Simulation summary

N12 predicts that Hg4SSeTe2 (I-4) (+2.4% biaxial strain in the (100) plane, other dimensions held) has a computed bandgap energy of 0.00 eV.
LDA gives tetragonal SrZn$_6$ (P4/mmm, no. 123) a computed bandgap energy of 0.00 eV.